Simulation summary

scalar-relativistic MP2 predicts that the argon–titanium neutral-atom pair in isolation (classical trajectories on the repulsive branch of the lowest potential curve found, at the stated c.m. energy) (remark: not checked against measurements; less sure, as one determinant describes the pair poorly) has a σ_MT(E = 1000 eV) of 0.941 Å² and a σ_MT(E = 3000 eV) of 0.421 Å².